First-principles data

Within r²SCAN+rVV10//rev-vdW-DF2, SiB3 (Imma) (remark: not checked against measurements) is found to have a ΔfH at T = 298 K within the harmonic approximation of -0.044 eV per atom.